Simulation summary

With r2SCAN meta-GGA, we obtain for LiAsN2 [I-42d] an atomic volume of 10.8 Å3/atom.
With mBEEF, we obtain for ZnPdRhHf [I-4m2, tetragonal] (on the lattice of HfRhNiZn) a calculated bandgap of 0.00 eV.
With HSE06 hybrid DFT, we obtain for Sn4Cu2In [R-3m, rhombohedral] (+2% biaxial strain in the (11-20) plane) a calculated bandgap of 0.00 eV.
Calculations on Ge4Si3C [Pm, monoclinic] with PET-OMat-S (machine-learned potential) (remark: without LO-TO splitting) yield a highest phonon wavenumber at q = 0 (without LO–TO splitting) of 594 cm-1.